rock-salt MgO, N dopant on an O site paired with a vacancy on the O sublattice (NO–VO), charge +2, spin 1/2, about C2 symmetry, nucleus: Mg with 4 O at 1.96 to 2.09 Å and 1 N at 2.07 Å, 2.07 Å from the atom with the most spin, mean of 2 alike
functional: DD-PBE0 on HSE06 geometries
remark: the isotropic part lacks core polarization
²⁵Mg Fermi contact term a_iso: 4.57 MHz
axial component b of the ²⁵Mg hyperfine tensor (A∥ = A_iso + 2b): -0.23 MHz